DFT results

1. monoclinic hafnium oxide (P21/c), O–Sn complex (O_i–Sn_Hf), charge state 0, at the O site coordinated by 3 Hf at 2.04–2.14 Å: r²SCAN (remark: such values missed their lab check) initial-state O 1s core-level shift ΔEB with respect to the perfect crystal for the atom at 1.2 Å from the defect centre 2.67 eV, initial-state O 1s core-level shift ΔEB with respect to the perfect crystal for the atom at 1.4 Å from the defect centre 1.88 eV, initial-state O 1s core-level shift ΔEB with respect to the perfect crystal for the atom at 2.0 Å from the defect centre 0.13 eV, oxygen 1s initial-state core-level shift (CLS) in binding energy with respect to the pristine crystal, for the one atom with the lower value among 2 inequivalent types 2.1 Å from the center of the defect 0.09 eV, initial-state chemical shift of the oxygen 1s binding energy, referenced to the perfect lattice, for the atom with the higher value of 2 distinct kinds lying 2.1 Å from the centre of the defect 0.24 eV, initial-state O 1s core-level shift ΔEB with respect to the perfect crystal for the atom at 2.7 Å from the defect centre 0.04 eV
2. the gas-phase reaction Al(C2H5)2(EtCp) → Al(C2H5)2(CH3) + cyclo[C(CH2)CHCHCHCH]: transition-state theory on ωB97M-V//PBE0-D3(BJ) with Lindemann falloff (remark: this method missed its lab check on main-group rates; a bond opens before this saddle, over an unknown barrier) upper-limit log10 k (k in s⁻¹) at 300 °C with 100 Pa of N2 as bath gas -5.6
3. free pair of neutral magnesium and tellurium atoms, lowest state found, E_int/Vnn, with Vnn the nuclear repulsion energy: scalar-relativistic r2SCAN (remark: not checked against measurements) ratio of the interatomic potential to the unscreened nuclear Coulomb repulsion at 0.2 Å 0.245, ratio of the interatomic potential to the unscreened nuclear Coulomb repulsion at 0.25 Å 0.189, ratio of the interatomic potential to the unscreened nuclear Coulomb repulsion at 0.3 Å 0.151, ratio of the interatomic potential to the unscreened nuclear Coulomb repulsion at 0.35 Å 0.123, ratio of the interatomic potential to the unscreened nuclear Coulomb repulsion at 0.45 Å 0.0807, ratio of the interatomic potential to the unscreened nuclear Coulomb repulsion at 0.5 Å 0.0663
4. clean (2×2)-reconstructed GaN(0001) with gallium adatoms, reaction PH3(g) → PH2* + H* (dissociative adsorption; PH2 goes to the Ga rest atom and H to the Ga adatom) at an adatom and the nearest rest atom (bare Ga and bare Ga), 1.05 nm² slab cell: transition-state theory on r2SCAN+rVV10 (remark: this method missed its lab check on barriers) log₁₀ of the rate of crossing the barrier from the gas, per free site, in s⁻¹, at p = 1 Torr and T = 900 °C 4.7, log₁₀ of the rate of crossing the barrier from the gas, per free site, in s⁻¹, at p = 1 Torr and T = 1100 °C 4.5, log10 k (s⁻¹) for barrier crossing from the adsorbed state, 700 °C 9.7, log10 k (s⁻¹) for barrier crossing from the adsorbed state, 900 °C 10.3, log10 k (s⁻¹) for barrier crossing from the adsorbed state, 1100 °C 10.7
5. rutile TiO2 with 1 Hf for Ti in 8 formula units, (101) film clamped to the lattice of IrO2, space group P-1: HSE06 on r2SCAN+rVV10 geometries (remark: not checked against measurements; for one orientation of the dopants) computed energy gap 3.54 eV
6. β-Si3N4(0001) with 6.0 NH2/nm² and 6.0 NH/nm², band of the less bonded N-H stretch of hydrogen-bonded NH2 bonded to Si (one mode per cell) at the reacting site after the step N-H* + Hf(NMe2)4 → N-Hf(NMe2)3* + HNMe2, lateral cell size 1.5 nm²: rev-vdW-DF2 (remark: not checked against measurements; the product may have lower forms) surface-normal component of the infrared intensity per cell 16 km/mol
7. initially clean Cu(100) after adsorption of 1.0 N atoms per nm², reaction N(g) → N(surface), lateral cell area of 1.01 nm²: RPBE//r2SCAN+rVV10 (remark: r2SCAN+rVV10 missed its lab check) mean reaction energy between zero coverage and this coverage -4.07 eV
8. SiH2 adsorbed on H-terminated Si(100)-(2×1) with one H per dimer atom, molecular adsorption, coverage 0.85 nm⁻²: RPBE-D3//r2SCAN+rVV10 (remark: not checked against measurements; at best metastable, as a reacted form is lower in r2SCAN+rVV10) adsorbate binding energy Eb (more negative = stronger binding) -1.07 eV
9. SiH/Rh(111), simulation cell of 1.01 nm² in the surface plane: r2SCAN+rVV10//rev-vdW-DF2 (remark: the slab's lower magnetic state isn't used) mean formation energy per adsorbate at 1.0 per nm², against SiH4(g) and H2(g) -2.01 eV, mean formation energy per adsorbate at 4.0 per nm², against SiH4(g) and H2(g) -2.06 eV, mean formation energy per adsorbate at 6.0 per nm², against SiH4(g) and H2(g) -2.07 eV, mean formation energy per adsorbate at 7.9 per nm², against SiH4(g) and H2(g) -2.03 eV, mean formation energy per adsorbate at 9.9 per nm², against SiH4(g) and H2(g) -1.90 eV, mean formation energy per adsorbate at 12.9 per nm², against SiH4(g) and H2(g) -1.54 eV
10. Ni(acac)2 adsorbed on Al/Ni-terminated NiAl(110) precovered with 7.3 CH3 per nm², 1.64 nm² cell, acac: acetylacetonate: rev-vdW-DF2 sum of net atomic Bader charges over the adsorbate -0.02 e, ΔΦ (after minus before adsorption) -0.17 eV, harmonic ν_max of the adsorbate 3105 cm^-1
11. tantalum carbide (Fm-3m), germanium impurity atoms dissolved, rich conditions defined by equilibrium with the elemental solids or by vacancy formation energies falling to zero, other intermetallic or compound phases disregarded: PBEsol on r2SCAN geometries (remark: the same calculation in r2SCAN missed its lab check) equilibrium activation energy for diffusion by the C vacancy mechanism, relative to its most stable site (Ta-rich limit) 3.92 eV, activation energy for C-vacancy-mediated diffusion at equilibrium under C-rich conditions, referenced to the most stable site 5.21 eV
12. clean W(110) vs. a-Si3N4 bearing 4.3 NH2/nm² and 4.3 NH/nm², initial uptake of (cyclopentadienyl)trimethoxohafnium after the inhibitor acetylacetone (enol) (100 Pa; a full layer wherever it stays), precursor pressure at the surface 10 Pa: transition-state theory on r2SCAN+rVV10 (no better than guessing on published processes) (remark: this method missed its lab check on sticking probabilities; first steps on ideal surfaces, not a film's selectivity; one patch of a glass that a learned potential made; the slab has a lower form; this approach missed its lab check on selectivity; uptake on W(110) is rough) base-10 logarithm of the uptake rate on W(110) relative to Si3N4 at 150 °C -14.5, base-10 logarithm of the uptake rate on W(110) relative to Si3N4 at 250 °C -12.7, base-10 logarithm of the uptake rate on W(110) relative to Si3N4 at 350 °C -11.1
13. decomposition of adsorbed CCCHCO to adsorbed CHCC and adsorbed CO on the Ru(10-11) surface: rev-vdW-DF2 (remark: this method missed its lab check) Ea from the adsorbed reactant 0.53 eV
14. otherwise H-covered Si(001)-2×1, reaction SnCl4(g) → SnCl3* + Cl* (dissociative adsorption; SnCl3 goes to the Ge atom and Cl to the Si atom) at neighbouring atoms of two dimers in one row (bare Si and bare Ge), 2.36 nm² cell: rev-vdW-DF2//r2SCAN+rVV10 (remark: not checked against measurements) adsorption energy prior to reaction, negative for binding -0.65 eV, reaction energy ΔE, separated reactants → product -3.26 eV
15. clean Ge(100)-p(2×2) with buckled dimers, reaction SiHCl3 → SiHCl2* + Cl*, supercell area 1.28 nm², p_gas = 10 Pa: transition-state theory on HSE06-D3(BJ)//r2SCAN+rVV10 (remark: r2SCAN+rVV10 missed its lab check on sticking probabilities; a lower path may exist; the product can fall back, so it assumes a further step that takes 1 s) log10 of the net rate per site in s⁻¹ at 150 °C, ignoring competing reactions 1.5, log10 of the net rate per site in s⁻¹ at 250 °C, ignoring competing reactions 1.3, log10 of the net rate per site in s⁻¹ at 350 °C, ignoring competing reactions 1.1, log10 of the net rate per site in s⁻¹ at 450 °C, ignoring competing reactions 0.4
16. the first intermediate in the aqueous cleavage of the Ge-Si bond of Ge(SiH3)(OH)2-SiH3 (a cluster model of SiGe) by water (helped by NH3), 3 further explicit waters, etchant at 1 mol/L, associative path; at this point: adduct: B3LYP-D4/C-PCM Ge(central)–Si(leaving) bond length 2.401 Å
17. wurtzite Al0.75Sc0.25N with 16.7% Y on the cation sublattice, (0001) monodomain film, in-plane biaxial strain -2%, a single quasi-random Al28Sc12Y8N48 configuration: r²SCAN (remark: not checked against measurements) piezoelectric coefficient e33 1.91 C m⁻², piezoelectric coefficient e31 -0.77 C m⁻², piezoelectric coefficient e15 -0.46 C m⁻², e31,f -1.85 C m⁻²
18. a-TiO2 slab with 4.1 surface OH per nm², 3-hexyne adsorbed, lateral cell area: 1.46 nm²: ωB97M-V//r2SCAN+rVV10 (remark: not checked against measurements; one patch of a glass that a learned potential made) non-dissociative adsorption energy (negative if bound) -0.97 eV
19. the aqueous reaction Si(CH3)2(NH2)(NHSiH3) + H3PO4 → Si(CH3)2(NH2)(OP(O)(OH)2) + SiH3(NH2), undissociated molecules at 1 mol/L in pure water, no explicit solvent: r2SCAN-D4/SMD//B3LYP-D4 (remark: checked against only a few measurements) free-energy change ΔG from reactants to products at 25 °C -80.1 kJ mol⁻¹
20. an isolated pair of neutral Al and La atoms, lowest electronic state found, positive if the La end is positive: scalar-relativistic r2SCAN net electric dipole at a pair distance of 0.25 Å 0.07 D, net electric dipole at a pair distance of 0.3 Å -1.00 D, net electric dipole at a pair distance of 0.35 Å -4.22 D, net electric dipole at a pair distance of 0.4 Å -3.51 D, net electric dipole at a pair distance of 0.45 Å -2.72 D, net electric dipole at a pair distance of 0.5 Å -2.10 D
21. clean Ir(111), reaction MoO2Cl* → MoO2* + Cl* (further dissociation; following MoO2Cl2 → MoO2Cl* + Cl*; the grafted Mo is bonded to three Ir of the surface), 1.02 nm² slab cell: transition-state theory on r2SCAN+rVV10 (remark: not checked against measurements) log10 of k in 1/s for the activated step at a temperature of 100 °C 3.3, log10 of k in 1/s for the activated step at a temperature of 200 °C 5.3, log10 of k in 1/s for the activated step at a temperature of 300 °C 6.6, log10 of k in 1/s for the activated step at a temperature of 400 °C 7.5
22. α-cristobalite SiO2(101) with 4.9 single silanols per nm², etch step (*O)GeF3 + HF(g) → *OH + GeF4(g) (HF breaking the last Ge-O back bond; once the site has reacted with 2 HF; Ge in place of the reacting Si atom; the site also has a dative bond to *OH), 1.63 nm² cell: HSE06-D3(BJ)//r2SCAN+rVV10 (remark: r2SCAN+rVV10 missed its lab check on barriers; the reference surface relaxed to a lower form; the saddle covers only part of the step) activation energy from the adsorbed state 0.99 eV, TS energy relative to isolated reactants 0.49 eV, overall activation barrier including desorption (largest uphill energy difference from any state to a later one) 0.99 eV
23. perovskite SrZrO3 with 2 Ba for Sr in 8 formula units, one quasi-random cell, stress-free, space group P21/m, pseudocubic axes a ≤ b ≤ c: r2SCAN+rVV10 (remark: this method missed its lab check) a-axis soft-mode frequency 118 cm^-1, wavenumber of the soft transverse optical phonon polarised along b 125 cm^-1, wavenumber of the soft transverse optical phonon polarised along c 150 cm^-1, relative contribution of the soft mode to the lattice dielectric constant along a 0.17, proportion of the ionic dielectric response along b arising from the soft phonon 0.12, soft-mode fraction of the ionic dielectric constant along c 0.15
24. elementary step H2_ads → 2 H_ads at the Si-terminated Mo3Si(110) surface: rev-vdW-DF2 transition-state H–H bond length for the bond being broken 1.39 Å, ν‡ (magnitude of the imaginary frequency, fixed slab) 486 cm^-1, net adsorbate charge at the transition state from Bader analysis -0.54 e, change in forward activation energy on including zero-point energy -0.10 eV
25. OSiO adsorbed on Si-terminated NiSi2(111): rev-vdW-DF2 d(O_ads–Si_surf), shortest 1.72 Å, d(Si_ads–Ni_surf), shortest 2.28 Å, shortest silicon-silicon bond from adsorbate to surface 2.37 Å, intramolecular O–Si bond length of the adsorbed species 1.67 Å
26. Cl interstitial in 1:3:6 (In:Ga:Zn) amorphous In-Ga-Zn oxide, vs. ½Cl2, Fermi level set to the CB edge, relaxed site structure for q = -1: twofold-coordinated chloride, r(Cl–Zn) = 2.37 Å and 2.38 Å: r²SCAN (remark: a learned potential made the glass; not checked against measurements; one site in one model) ΔEf (charge -1) -1.37 eV
27. TiSi2 (Fddd), antisite disorder, long-range order parameter 0.89, where 1 is ordered and 0 random: GGA-PBEsol RMS atomic displacement from lattice sites 0.15 Å, largest principal strain against the perfect crystal at equal volume (in any cell, uncertain by up to 2 points) 0.7 %
28. a-Al2O3 slab with 7.2 surface OH per nm², reaction O-H* + MoCl5 → O-MoCl4* + HCl at a full inhibitor layer of CF3C2H4SH (bound by CF3C2H4SH + OH* → C3H4SF3* + H2O; 2.7 per nm²), less one molecule per cell,, supercell area 1.11 nm², p_gas = 10 Pa: transition-state theory on optB88-vdW//r2SCAN+rVV10 (remark: not checked against measurements; an unconfirmed saddle; one patch of a glass that a learned potential made; the slab has a lower form; with estimated vibrations) decadic logarithm of the rate coefficient in s⁻¹ for reaction out of the adsorbed state at 400 °C 1.5
29. Zr4Al3 (P6/mmm), stoichiometric crystal: PBEsol + transition-state theory with r2SCAN vibrations (remark: the same calculation in r2SCAN missed its lab check on diffusion in compounds; leaves out a mechanism that could be faster; a lower path may exist) Ea(Df.u., ⊥ c, 300 °C) for net transport of whole formula units, non-tracer 4.56 eV, lg(D⊥c/(cm²/s)) for net, non-tracer transport of complete formula units, T = 100 °C -61.6, lg(D⊥c/(cm²/s)) for net, non-tracer transport of complete formula units, T = 300 °C -40.2, lg(D⊥c/(cm²/s)) for net, non-tracer transport of complete formula units, T = 400 °C -34.2
30. the gas-phase dissociative electron attachment e⁻ + HfCl3(NCO) → HfCl3⁻ + NCO: ωB97M-V//ωB97X-D3(BJ) (remark: not checked against measurements) Eth (thermochemical, 0 K) 4.09 eV
31. gas-phase dissociative electron attachment e⁻ + TeH(NHMe) → Te(NHMe)⁻ + H: ωB97M-V//ωB97X-D3(BJ) (remark: not checked against measurements) Eth (thermochemical, 0 K) 0.99 eV
32. CH3NC on the (111) surface of molybdenum: optB88-vdW//rev-vdW-DF2 (remark: the same calculation in rev-vdW-DF2 missed its lab check) formation energy taking CH4(g), NH3(g) and H2(g) as reference states 1.44 eV